Calculations on rhombohedral HgIn (R-3m, No. 166) with r²SCAN+rVV10 yield a G of 8 GPa and a modulus of elasticity in tension of 24 GPa.